HSE06 ΔSCF on r2SCAN+rVV10 geometries run on bare β-Ga2O3 (010) surface, surface Ga atom (bonded to 4 O; level with the adsorbate-free surface's top heavy atom; one of 2 alike) beside intact adsorbed HCOOH, surface concentration Γ = 0.73 nm⁻² (remark: its lab check passed, but had no case like this; the surface is metastable, as it has a lower form; its calibration, in a metal, may not carry over; at best metastable, as a reacted form is lower; a bond of the surface opens) finished: core-level Ga 2p3/2 binding energy (from the vacuum level of the adsorbate-free surface, calibrated to one measured line) = 1123.28 eV